Calculated properties

Crystal	Space group	Method	Mean atomic volume [Å3/atom]
ordered In0.5Al0.5As0.5P0.5	Cm	DFT-PBEsol	24